Calculated properties

alpha-alumina, Ge_Al–Zn_Al, charge -1, spin 1/2, about C3 symmetry by PBEsol on HSE06 geometries (remark: this charge is never the stable one) => total spin population on the Al atoms 0.03 electrons, total spin population on the Ge atoms 0.38 electrons, total spin population on the O atoms 0.59 electrons, total spin population on the Zn atoms 0.00 electrons